formula & system & method & result \\
\hline
Ti3Ga & (111) slab, about 9 Å thick, with Al for the outermost Ga & optB86b-vdW+SOC & magnetic moment per atom 0.3 μB/atom \\
Rh6CoPt2 & (100) film, about 11 Å thick (on the ordered crystal's own axes), with Ir for the outermost Rh & DFT-HSE06 & largest atomic spin magnetic moment 2.477 μ_B \\